First-principles data

We ran r²SCAN with HSE06 band edges on lead incorporated on the indium sublattice in ordered In<sub>0.5</sub>Al<sub>0.5</sub>P in P-4m2 (remark: this method missed its lab check on levels) and found that its zero-phonon transition energy for hole capture by the q = 0 defect is 1.43 eV, its lattice relaxation energy for hole capture by the 0 charge state is 0.21 eV, its mean phonon energy of the q → q + 1 hole-capture transition with q = 0 is 37 meV, its lower bound on the HR factor for hole capture at charge 0 is 5.6, its classical barrier ΔE<sub>b</sub> for non-radiative hole capture in the 0 charge state is 1.79 eV and its emission FWHM at 300 K for hole capture in charge state 0 is 0.26 eV. We ran HSE06 on Au on Cd's site in wurtzite CdS in P63mc (remark: a lower state may be missing) and found that its ZPL energy for electron capture by the 0 charge state is 1.31 eV, its relaxation energy for electron capture in charge state 0 is 0.38 eV, its average phonon energy ⟨ħω⟩ for electron trapping at a defect of charge 0 is 26 meV, its configuration-coordinate crossing-point barrier for electron capture by the 0 charge state is 0.56 eV, its luminescence band maximum for radiative capture of an electron by the defect with charge 0 is 0.93 eV and its full width at half maximum of the emission band at 300 K for electron capture at charge 0 is 0.35 eV.